- monoclinic Ag3 Au2 Pd1 Sn2 (Pm, no. 6), -0.5% biaxial strain in the (010) plane: DFT (PBE) lattice parameter a 5.147 angstrom, lattice constant b 4.833 angstrom, lattice constant c 6.040 angstrom, mass density 11.73 g/cc, avg. NN distance rNN 2.921 angstrom, shortest Ag–X distance (X in the first shell) 2.893 angstrom
- trigonal Ba1 Ca1 Mg1 O8 Si2 Sr1 (P3m1, no. 156), +3% uniaxial strain along [0001]: DFT (PBE) lattice parameter a 5.498 angstrom, lattice constant c 7.188 angstrom, mass density 4.179 g/cc, avg. NN distance rNN 1.868 angstrom, shortest Si–X distance (X in the first shell) 1.622 angstrom, longest Si–X distance (X = first-shell neighbor) 1.658 angstrom
- rhombohedral C8 Si7 Ta1 (R3m, no. 160), +2.4% uniaxial strain along [0001]: DFT (PBE) lattice parameter a 3.118 angstrom, lattice constant c 63.78 angstrom, mass density 4.394 g/cc, avg. NN distance rNN 1.920 angstrom, shortest C–X distance (X in the first shell) 1.907 angstrom, longest C–X distance (X = first-shell neighbor) 2.056 angstrom
- hexagonal As3 Ba1 La3 S1 (P-6m2, no. 187): DFT (PBE) lattice parameter a 5.221 angstrom, lattice constant c 11.96 angstrom, mass density 4.769 g/cc, avg. NN distance rNN 2.984 angstrom
- orthorhombic ordered Ba0.5Sr0.5TiO3 (Imm2, no. 44), +3.6% biaxial strain in the (010) plane: DFT (PBE) lattice parameter a 5.899 angstrom, lattice constant b 7.740 angstrom, lattice constant c 5.939 angstrom, mass density 5.104 g/cc, avg. NN distance rNN 2.033 angstrom, shortest Ba–X distance (X in the first shell) 2.765 angstrom
- tetragonal Al4 Co1 Mn1 Ni4 (P4mm, no. 99), +3% biaxial strain in the (001) plane: DFT (PBE) lattice parameter a 2.985 angstrom, lattice constant c 13.85 angstrom, mass density 6.147 g/cc, avg. NN distance rNN 2.511 angstrom, shortest Mn–X distance (X in the first shell) 2.509 angstrom, longest Mn–X distance (X = first-shell neighbor) 2.985 angstrom
- body-centered cubic molybdenum, at 3 GPa: DFT (r2SCAN) lattice parameter a 3.142 angstrom, mass density 10.27 g/cc, avg. NN distance rNN 2.721 angstrom, shortest Mo–X distance (X in the first shell) 2.721 angstrom, longest Mo–X distance (X = first-shell neighbor) 2.721 angstrom, relative change in volume ΔV/V0 -1.067 % [lab value: Mo (Im-3m) at ambient pressure: a = 3.147 Å (powder, 298 K, X-ray diffraction), density = 10.22 g/cm³ (>99% pure)]
- orthorhombic Al2 Ge3 N8 Zn3 (Cmm2, no. 35), at 7.5 GPa: DFT (PBEsol) lattice parameter a 6.305 angstrom, lattice constant b 6.313 angstrom, lattice constant c 8.724 angstrom, mass density 5.548 g/cc, avg. NN distance rNN 1.836 angstrom, shortest N–X distance (X in the first shell) 1.773 angstrom